First-principles data

V6MoTc2 [P-3m1, #164] | DFT-r2SCAN | bulk modulus B 237 GPa
thulium(III) telluride [Fddd, #70] | DFT-r2SCAN | bulk modulus B 36 GPa